* Cd2GeSe4 in Fmm2, #42: GAM median optical transition energy 4.742 eV
* Co4PtTi in F-43m, #216, neutral vacant Pt site, 24-atom cell: PBEsol (remark: doubtful) mean density of states in a window of roughly ±0.4 eV centred on EF 1.279 states/eV per atom, spin polarization near EF -58.72 %, total spin magnetic moment of the cell 21.53 μB, maximum atom-resolved spin moment 1.502 μB
* SrPtCuGa2 in P4/nmm, Zn substituting for Ga (5-fold site), 12.5% Zn: PBEsol mean density of states in a window of roughly ±0.4 eV centred on EF 0.474 states/eV per atom
* CdNaO2Rb in C2/c, #15, (001) slab, 4.8 Å film: PBEsol calculated energy gap 1.69 eV
* Al4Cu4In3Sc4Sn in Immm, #71: MACE-MPA-0 (machine-learned potential) S-wave velocity of the polycrystalline material 2.868 km s⁻¹, Debye temperature (elastic) 361.6 K
* ordered In0.5Ga0.5Bi, (110)-cut slab, about 13 Å thick (on the ordered crystal's own axes): WC (remark: doubtful) mean density of states in a window of roughly ±0.2 eV centred on EF 0.409 states/eV per atom
* MgO6V2Zr in R3, #146, Ti substituting for vanadium (site 1 of 2), 1 in 8: r2SCAN lattice parameter along the a axis 5.181 angstrom, unit-cell parameter c 13.90 angstrom, average of the 6 shortest interatomic distances from the doping site 1.986 angstrom, atomic volume change ΔΩ/Ω0 0.346 %
* titanium triselenide (TiSe3) in P21/m, #11: r2SCAN+D3(BJ) lattice parameter along the a axis 5.312 angstrom, unit-cell parameter b 3.544 angstrom, unit-cell parameter c 9.243 angstrom